isolated neutral O–Ru atom pair, lowest state found, referenced to the free atoms / scalar-relativistic ωB97M-V (remark: not checked against measurements) / pair potential V(r) at r = 0.45 Å: 956.7 eV / pair potential V(r) at r = 0.5 Å: 709.0 eV / pair potential V(r) at r = 0.6 Å: 386.5 eV / pair potential V(r) at r = 0.7 Å: 207.4 eV / pair potential V(r) at r = 0.8 Å: 112.1 eV / pair potential V(r) at r = 0.9 Å: 60.89 eV
isolated neutral Mo–Cs atom pair, lowest state found, referenced to the free atoms / scalar-relativistic r2SCAN (remark: not checked against measurements) / pair potential V(r) at r = 1.4 Å: 56.46 eV / pair potential V(r) at r = 1.5 Å: 38.05 eV / pair potential V(r) at r = 1.6 Å: 25.77 eV / pair potential V(r) at r = 1.8 Å: 11.73 eV / pair potential V(r) at r = 2 Å: 5.467 eV / pair potential V(r) at r = 2.2 Å: 2.559 eV
isolated neutral Sc–Se atom pair, lowest state found, referenced to the free atoms / scalar-relativistic MP2 (remark: not checked against measurements) / pair potential V(r) at r = 0.25 Å: 7782.9 eV / pair potential V(r) at r = 0.3 Å: 5065.7 eV / pair potential V(r) at r = 0.35 Å: 3494.5 eV / pair potential V(r) at r = 0.4 Å: 2502.6 eV / pair potential V(r) at r = 0.45 Å: 1760.2 eV / pair potential V(r) at r = 0.5 Å: 1261.3 eV
isolated neutral Li–Sr atom pair, lowest state found, referenced to the free atoms / scalar-relativistic ωB97M-V (remark: not checked against measurements) / pair potential V(r) at r = 0.8 Å: 75.90 eV / pair potential V(r) at r = 0.9 Å: 52.37 eV / pair potential V(r) at r = 1 Å: 36.52 eV / pair potential V(r) at r = 1.1 Å: 25.60 eV / pair potential V(r) at r = 1.2 Å: 18.10 eV / pair potential V(r) at r = 1.3 Å: 12.99 eV
isolated neutral Mo–Ta atom pair, lowest state found, referenced to the free atoms / scalar-relativistic Hartree-Fock (remark: not checked against measurements; lacks spin-orbit coupling, which matters here) / pair potential V(r) at r = 1.8 Å: 4.930 eV / pair potential V(r) at r = 2 Å: 2.382 eV
an isolated pair of neutral Co and Hf atoms, lowest electronic state found, relative to the separate atoms / scalar-relativistic ωB97M-V (remark: not checked against measurements; lacks spin-orbit coupling, which matters here) / pair potential V(r) at r = 1.6 Å: 2.384 eV / pair potential V(r) at r = 1.8 Å: -0.329 eV / pair potential V(r) at r = 2 Å: -0.596 eV
isolated neutral Lu–Bi atom pair, lowest state found, referenced to the free atoms / scalar-relativistic ωB97M-V (remark: not checked against measurements) / pair potential V(r) at r = 0.45 Å: 7795.1 eV / pair potential V(r) at r = 0.5 Å: 5451.3 eV / pair potential V(r) at r = 0.6 Å: 2795.9 eV / pair potential V(r) at r = 0.7 Å: 1551.3 eV / pair potential V(r) at r = 0.8 Å: 901.3 eV / pair potential V(r) at r = 0.9 Å: 544.1 eV
isolated neutral Rb–Cd atom pair, lowest state found, referenced to the free atoms / scalar-relativistic PBE0 (remark: not checked against measurements) / pair potential V(r) at r = 0.7 Å: 893.4 eV / pair potential V(r) at r = 0.8 Å: 545.7 eV / pair potential V(r) at r = 0.9 Å: 334.0 eV / pair potential V(r) at r = 1 Å: 209.8 eV / pair potential V(r) at r = 1.1 Å: 136.1 eV / pair potential V(r) at r = 1.2 Å: 90.83 eV
isolated neutral Fe–Ru atom pair, lowest state found, referenced to the free atoms / scalar-relativistic MP2 (remark: not checked against measurements) / pair potential V(r) at r = 0.3 Å: 7449.7 eV / pair potential V(r) at r = 0.35 Å: 4993.6 eV / pair potential V(r) at r = 0.4 Å: 3475.5 eV / pair potential V(r) at r = 0.45 Å: 2479.9 eV / pair potential V(r) at r = 0.5 Å: 1817.1 eV / pair potential V(r) at r = 0.6 Å: 996.3 eV
isolated neutral Sr–Ru atom pair, lowest state found, referenced to the free atoms / scalar-relativistic r2SCAN (remark: not checked against measurements) / pair potential V(r) at r = 1.4 Å: 25.45 eV / pair potential V(r) at r = 1.5 Å: 14.59 eV / pair potential V(r) at r = 1.6 Å: 7.825 eV / pair potential V(r) at r = 1.8 Å: 1.455 eV / pair potential V(r) at r = 2 Å: -0.778 eV / pair potential V(r) at r = 2.2 Å: -1.347 eV
isolated neutral Co–Cd atom pair, lowest state found, referenced to the free atoms / scalar-relativistic LDA (remark: not checked against measurements) / pair potential V(r) at r = 0.7 Å: 589.0 eV / pair potential V(r) at r = 0.8 Å: 351.3 eV / pair potential V(r) at r = 0.9 Å: 219.9 eV / pair potential V(r) at r = 1 Å: 140.9 eV / pair potential V(r) at r = 1.1 Å: 90.79 eV / pair potential V(r) at r = 1.2 Å: 57.98 eV
isolated neutral Na–V atom pair, lowest state found, referenced to the free atoms / scalar-relativistic MP2 (remark: not checked against measurements) / pair potential V(r) at r = 1 Å: 57.58 eV / pair potential V(r) at r = 1.1 Å: 37.24 eV / pair potential V(r) at r = 1.2 Å: 23.94 eV / pair potential V(r) at r = 1.3 Å: 15.51 eV / pair potential V(r) at r = 1.4 Å: 10.24 eV / pair potential V(r) at r = 1.5 Å: 6.936 eV
an isolated pair of neutral Mn and Hf atoms, lowest electronic state found, relative to the separate atoms / scalar-relativistic r2SCAN (remark: not checked against measurements; lacks spin-orbit coupling, which matters here) / pair potential V(r) at r = 1.6 Å: 2.457 eV / pair potential V(r) at r = 1.8 Å: -0.464 eV / pair potential V(r) at r = 2 Å: -1.130 eV
an isolated pair of neutral Nb and Os atoms, lowest electronic state found, relative to the separate atoms / scalar-relativistic Hartree-Fock (remark: not checked against measurements; lacks spin-orbit coupling, which matters here) / pair potential V(r) at r = 1.8 Å: 3.778 eV / pair potential V(r) at r = 2 Å: 1.238 eV
isolated neutral Al–Bi atom pair, lowest state found, referenced to the free atoms / scalar-relativistic MP2 (remark: not checked against measurements) / pair potential V(r) at r = 0.5 Å: 1619.7 eV / pair potential V(r) at r = 0.6 Å: 920.0 eV / pair potential V(r) at r = 0.7 Å: 560.3 eV / pair potential V(r) at r = 0.8 Å: 348.7 eV / pair potential V(r) at r = 0.9 Å: 217.6 eV
an isolated pair of neutral Xe and Pt atoms, lowest electronic state found, relative to the separate atoms / scalar-relativistic Hartree-Fock (remark: not checked against measurements) / pair potential V(r) at r = 0.9 Å: 554.6 eV / pair potential V(r) at r = 1 Å: 353.8 eV / pair potential V(r) at r = 1.1 Å: 225.9 eV
isolated neutral Li–Ta atom pair, lowest state found, referenced to the free atoms / scalar-relativistic MP2 (remark: not checked against measurements; lacks spin-orbit coupling, which matters here) / pair potential V(r) at r = 2.2 Å: -0.363 eV
isolated neutral He–Se atom pair, lowest state found, referenced to the free atoms / scalar-relativistic LDA (remark: not checked against measurements) / pair potential V(r) at r = 0.07 Å: 8232.2 eV / pair potential V(r) at r = 0.1 Å: 4821.9 eV / pair potential V(r) at r = 0.125 Å: 3359.2 eV / pair potential V(r) at r = 0.15 Å: 2441.7 eV / pair potential V(r) at r = 0.2 Å: 1394.0 eV / pair potential V(r) at r = 0.25 Å: 860.5 eV
isolated neutral K–Ga atom pair, lowest state found, referenced to the free atoms / scalar-relativistic LDA (remark: not checked against measurements) / pair potential V(r) at r = 0.2 Å: 10922.9 eV / pair potential V(r) at r = 0.25 Å: 6678.4 eV / pair potential V(r) at r = 0.3 Å: 4303.0 eV / pair potential V(r) at r = 0.35 Å: 2921.3 eV / pair potential V(r) at r = 0.4 Å: 2078.8 eV / pair potential V(r) at r = 0.45 Å: 1528.0 eV
an isolated pair of neutral Cu and Ba atoms, lowest electronic state found, relative to the separate atoms / scalar-relativistic LDA (remark: not checked against measurements) / pair potential V(r) at r = 2.2 Å: -1.391 eV / pair potential V(r) at r = 2.4 Å: -2.039 eV
an isolated pair of neutral I and Hf atoms, lowest electronic state found, relative to the separate atoms / scalar-relativistic r2SCAN (remark: not checked against measurements; lacks spin-orbit coupling, which matters here) / pair potential V(r) at r = 1.8 Å: 10.19 eV / pair potential V(r) at r = 2 Å: 2.199 eV / pair potential V(r) at r = 2.2 Å: -1.548 eV / pair potential V(r) at r = 2.4 Å: -3.142 eV
an isolated pair of neutral C and Kr atoms, lowest electronic state found, relative to the separate atoms / scalar-relativistic LDA (remark: not checked against measurements) / pair potential V(r) at r = 0.125 Å: 10178.7 eV / pair potential V(r) at r = 0.15 Å: 7334.2 eV / pair potential V(r) at r = 0.2 Å: 4217.4 eV / pair potential V(r) at r = 0.25 Å: 2704.2 eV / pair potential V(r) at r = 0.3 Å: 1851.8 eV / pair potential V(r) at r = 0.35 Å: 1282.7 eV
an isolated pair of neutral Ne and I atoms, lowest electronic state found, relative to the separate atoms / scalar-relativistic LDA (remark: not checked against measurements) / pair potential V(r) at r = 1.1 Å: 56.01 eV / pair potential V(r) at r = 1.2 Å: 36.02 eV / pair potential V(r) at r = 1.3 Å: 23.73 eV / pair potential V(r) at r = 1.4 Å: 16.00 eV / pair potential V(r) at r = 1.5 Å: 10.99 eV / pair potential V(r) at r = 1.6 Å: 7.613 eV
isolated neutral H–Ta atom pair, lowest state found, referenced to the free atoms / scalar-relativistic r2SCAN (remark: not checked against measurements) / pair potential V(r) at r = 0.07 Å: 7999.0 eV / pair potential V(r) at r = 0.1 Å: 4560.4 eV / pair potential V(r) at r = 0.125 Å: 3128.2 eV / pair potential V(r) at r = 0.15 Å: 2247.4 eV / pair potential V(r) at r = 0.2 Å: 1254.0 eV / pair potential V(r) at r = 0.25 Å: 758.3 eV
isolated neutral Mg–As atom pair, lowest state found, referenced to the free atoms / scalar-relativistic PBE0 (remark: not checked against measurements) / pair potential V(r) at r = 0.2 Å: 7588.3 eV / pair potential V(r) at r = 0.25 Å: 4780.4 eV / pair potential V(r) at r = 0.3 Å: 3130.2 eV / pair potential V(r) at r = 0.35 Å: 2121.3 eV / pair potential V(r) at r = 0.4 Å: 1483.7 eV / pair potential V(r) at r = 0.45 Å: 1071.9 eV
an isolated pair of neutral Te and Xe atoms, lowest electronic state found, relative to the separate atoms / scalar-relativistic MP2 (remark: not checked against measurements) / pair potential V(r) at r = 2.4 Å: 1.813 eV / pair potential V(r) at r = 2.6 Å: 1.057 eV / pair potential V(r) at r = 2.8 Å: 0.857 eV / pair potential V(r) at r = 3 Å: 0.513 eV / pair potential V(r) at r = 3.25 Å: 0.197 eV / pair potential V(r) at r = 3.5 Å: 0.055 eV
an isolated pair of neutral Tc and Tl atoms, lowest electronic state found, relative to the separate atoms / scalar-relativistic r2SCAN (remark: not checked against measurements) / pair potential V(r) at r = 0.9 Å: 453.9 eV / pair potential V(r) at r = 1 Å: 284.6 eV
isolated neutral Se–Au atom pair, lowest state found, referenced to the free atoms / scalar-relativistic LDA (remark: not checked against measurements) / pair potential V(r) at r = 1.4 Å: 29.84 eV / pair potential V(r) at r = 1.5 Å: 17.08 eV / pair potential V(r) at r = 1.6 Å: 8.917 eV / pair potential V(r) at r = 1.8 Å: 0.464 eV / pair potential V(r) at r = 2 Å: -2.648 eV / pair potential V(r) at r = 2.2 Å: -3.471 eV
isolated neutral Mg–Ag atom pair, lowest state found, referenced to the free atoms / scalar-relativistic LDA (remark: not checked against measurements) / pair potential V(r) at r = 1.1 Å: 60.61 eV / pair potential V(r) at r = 1.2 Å: 38.18 eV / pair potential V(r) at r = 1.3 Å: 24.19 eV / pair potential V(r) at r = 1.4 Å: 15.36 eV / pair potential V(r) at r = 1.5 Å: 9.681 eV / pair potential V(r) at r = 1.6 Å: 5.951 eV
isolated neutral Zr–Sb atom pair, lowest state found, referenced to the free atoms / scalar-relativistic CCSD(T) (remark: not checked against measurements) / pair potential V(r) at r = 0.4 Å: 5585.0 eV / pair potential V(r) at r = 0.45 Å: 3984.4 eV / pair potential V(r) at r = 0.5 Å: 2949.5 eV / pair potential V(r) at r = 0.6 Å: 1709.2 eV / pair potential V(r) at r = 0.7 Å: 1011.2 eV / pair potential V(r) at r = 0.8 Å: 603.4 eV
isolated neutral V–Xe atom pair, lowest state found, referenced to the free atoms / scalar-relativistic PBE0 (remark: not checked against measurements) / pair potential V(r) at r = 0.3 Å: 7894.9 eV / pair potential V(r) at r = 0.35 Å: 5340.1 eV / pair potential V(r) at r = 0.4 Å: 3763.5 eV / pair potential V(r) at r = 0.45 Å: 2734.7 eV / pair potential V(r) at r = 0.5 Å: 2003.4 eV / pair potential V(r) at r = 0.6 Å: 1095.8 eV
isolated neutral Ir–Bi atom pair, lowest state found, referenced to the free atoms / scalar-relativistic ωB97M-V (remark: not checked against measurements) / pair potential V(r) at r = 0.45 Å: 8283.5 eV / pair potential V(r) at r = 0.5 Å: 5762.9 eV / pair potential V(r) at r = 0.6 Å: 3029.6 eV / pair potential V(r) at r = 0.7 Å: 1711.6 eV / pair potential V(r) at r = 0.8 Å: 1008.6 eV / pair potential V(r) at r = 0.9 Å: 615.5 eV